1. HF attack on a GeH2(OH)-SnH3 cluster representing GeSn with Ge–Sn bond rupture in aqueous medium, plus 3 explicit H2O, etchant conc. 1 M, proceeding associatively on a path other than the lowest found: LC-ωPBE-D3(BJ)/SMD//B3LYP-D4 (remark: this method missed its lab check; rough, as a constrained structure stands in for a saddle) free energy of activation ΔG_act (25 °C, max. rise from reactants or any prior minimum) 134.9 kJ/mol
2. H2O2-induced Ge–N bond breaking without O–O dissociation at an oxidized germanium nitride surface in water (cluster model: Ge(OH)3-NH2), plus 3 explicit H2O, etchant conc. 1 M, proceeding associatively on a path other than the lowest found: LC-ωPBE-D3(BJ)/SMD//B3LYP-D4 (remark: this method missed its lab check) free energy of activation ΔG_act (25 °C, max. rise from reactants or any prior minimum) 50.9 kJ/mol
3. aqueous oxidation of the Si-H bond of Si(SiH3)(PH2)(OH)-H (a cluster model of silicon with phosphorus) by peracetic acid, microsolvated by 3 additional H2O, c(etchant) = 1 mol/L, oxidation in multiple steps: ωB97M-V/SMD//B3LYP-D4 (remark: this method missed its lab check) free energy of activation ΔG_act (25 °C, max. rise from reactants or any prior minimum) 117.3 kJ/mol, decadic logarithm of the Eyring–Polanyi rate per bond in s⁻¹ at 25 °C with etchant at 1 mol dm⁻³ -7.8, common logarithm of the per-bond second-order rate constant k2 in L mol⁻¹ s⁻¹ (Eyring theory, 25 °C, infinite dilution) -7.8
4. breaking of the Si–O bond in the SiO2 model compound Si(OSiH3)3-OH by ethanoic acid under aqueous conditions, explicit solvation by 3 further H2O, 1 mol dm⁻³ etchant, by an associative mechanism: r²SCAN-D4/SMD//B3LYP-D4 (remark: this method missed its lab check) free energy of activation ΔG_act (25 °C, max. rise from reactants or any prior minimum) 66.5 kJ/mol, decadic logarithm of the Eyring–Polanyi rate per bond in s⁻¹ at 25 °C with etchant at 1 mol dm⁻³ 1.1
5. HF-mediated Si–N bond cleavage in the Si(NH2)F2-NHSiH3 cluster model of SiN_x in water, plus 3 explicit H2O, etchant conc. 1 M, proceeding associatively on a path other than the lowest found: ωB97M-V/SMD//B3LYP-D4 (remark: this method missed its lab check; ωB97M-V's Si-N barriers are far below those from measured etch rates) free energy of activation ΔG_act (25 °C, max. rise from reactants or any prior minimum) 39.3 kJ/mol
6. wet-etch step in which aqueous HF and H3O⁺ together break the Ge-O bond of the SiGe oxide model Ge(OH)3-OSiH3, extra explicit H2O: 3, etchant: 1 mol/L, preassociated, mechanism: associative: LC-ωPBE-D3(BJ)/SMD//B3LYP-D4 (remark: this method missed its lab check) free energy of activation ΔG_act (25 °C, max. rise from reactants or any prior minimum) 46.0 kJ/mol, log10 of the Eyring rate constant per bond (s⁻¹) at 25 °C and 1 M preassociated etchant 4.7
7. the aqueous cleavage of the Si-F bond of Si(OH)3-F by water (helped by NH3), 3 further explicit waters, etchant at 1 mol/L, an alternative to the lowest path found, associative path: PBE0-D3(BJ)/SMD//B3LYP-D4 (remark: this method missed its lab check) free energy of activation ΔG_act (25 °C, max. rise from reactants or any prior minimum) 38.8 kJ/mol
8. hydrolytic cleavage of the Si-Si bond of SiH2(OH)-SiH2F in liquid water (cluster model for Si), 3 additional explicit water molecules, pure water, associative mechanism: LC-ωPBE-D3(BJ)/SMD//B3LYP-D4 (remark: this method missed its lab check) free energy of activation ΔG_act (25 °C, max. rise from reactants or any prior minimum) 116.5 kJ/mol, log10 of the Eyring rate constant per bond (s⁻¹) in pure water at 25 °C -7.6
9. the aqueous cleavage of the Si-Si bond of SiH2(SiH3)-SiH3 (a cluster model of silicon) by water (helped by HF), 3 further explicit waters, etchant at 1 mol/L, direct path with no adduct: ωB97M-V/C-PCM//B3LYP-D4 (remark: this method missed its lab check) free energy of activation ΔG_act (25 °C, max. rise from reactants or any prior minimum) 147.2 kJ/mol, decadic logarithm of the Eyring–Polanyi rate per bond in s⁻¹ at 25 °C with etchant at 1 mol dm⁻³ -13.0
10. aqueous-phase reaction SiH2(OH)-Si(SiH3)2GeH3 + OH⁻ (Si–Si cleavage, SiGe cluster model), explicit solvation by 3 further H2O, 1 mol dm⁻³ etchant, by an associative mechanism: PBE0-D3(BJ)/SMD//B3LYP-D4 (remark: this method missed its lab check) free energy of activation ΔG_act (25 °C, max. rise from reactants or any prior minimum) 61.3 kJ/mol, decadic logarithm of the Eyring–Polanyi rate per bond in s⁻¹ at 25 °C with etchant at 1 mol dm⁻³ 2.1
11. the aqueous cleavage of the Si-C bond of Si(CH3)3-CH3 (a cluster model of a low-k organosilicate) by acid hydrolysis with H3O⁺, 3 further explicit waters, etchant at 1 mol/L, an alternative to the lowest path found, direct path with no adduct: DLPNO-CCSD(T)/CBS//B3LYP-D4 plus ωB97M-V/SMD solvation (remark: this method missed its lab check; probably too high, as the hydronium must stay beside the bond) free energy of activation ΔG_act (25 °C, max. rise from reactants or any prior minimum) 172.5 kJ/mol
12. aqueous cleavage of the Sn-O bond of Sn(OH)3-OIn(OH)2(H2O) (a cluster model of an oxide of In, Ga, Zn or Sn, such as IGZO or ITO) by OH⁻, 3 additional explicit water molecules, 1 M etchant, hydrolysis: r²SCAN-D4/SMD//B3LYP-D4 (remark: this method missed its lab check; the metal has fewer neighbors than in many solids, so may react far more easily than its film; the metal may hold too few waters; ωB97M-V's barriers on metals are below measured ones; forms with a further bridge, which can be much lower, were left out) free energy of activation ΔG_act (25 °C, max. rise from reactants or any prior minimum) 41.3 kJ/mol, decadic logarithm of the Eyring–Polanyi rate per bond in s⁻¹ at 25 °C with etchant at 1 mol dm⁻³ 5.6
13. aqueous cleavage of the Si-Si bond of SiH2-SiH2 in the ring SiH2(SiH2)5 (a cluster model of amorphous silicon) by water, direct mechanism in pure water, no adduct, 3 extra explicit H2O, alternative to the lowest-energy path found: ωB97M-V/C-PCM//B3LYP-D4 (remark: this method missed its lab check; rough, as a constrained structure stands in for a saddle) free energy of activation ΔG_act (25 °C, max. rise from reactants or any prior minimum) 144.4 kJ/mol
14. the aqueous cleavage of the B-O bond of [BF3-OH]⁻ by HF, 3 further explicit waters, etchant at 1 mol/L, direct path with no adduct: r²SCAN-D4/SMD//B3LYP-D4 (remark: this method missed its lab check) free energy of activation ΔG_act (25 °C, max. rise from reactants or any prior minimum) 104.1 kJ/mol, decadic logarithm of the Eyring–Polanyi rate per bond in s⁻¹ at 25 °C with etchant at 1 mol dm⁻³ -5.4
15. H3PO4-assisted hydrolysis of the Si–O bond in the SiO2 cluster model SiF3-OSi(OH)2F in aqueous solution, explicit solvation by 3 further H2O, 1 mol dm⁻³ etchant, by an associative mechanism: ωB97M-V/SMD//B3LYP-D4 (remark: this method missed its lab check; rough, as its top isn't a saddle) free energy of activation ΔG_act (25 °C, max. rise from reactants or any prior minimum) 38.6 kJ/mol, decadic logarithm of the Eyring–Polanyi rate per bond in s⁻¹ at 25 °C with etchant at 1 mol dm⁻³ 6.0, common logarithm of the per-bond second-order rate constant k2 in L mol⁻¹ s⁻¹ (Eyring theory, 25 °C, infinite dilution) 6.0
16. the aqueous cleavage of the Si-Sn bond of SiF3-SnH3 (a cluster model of SiGeSn) by HF, 3 further explicit waters, etchant at 1 mol/L, an alternative to the lowest path found, associative path: ωB97M-V/C-PCM//B3LYP-D4 (remark: this method missed its lab check) free energy of activation ΔG_act (25 °C, max. rise from reactants or any prior minimum) 73.8 kJ/mol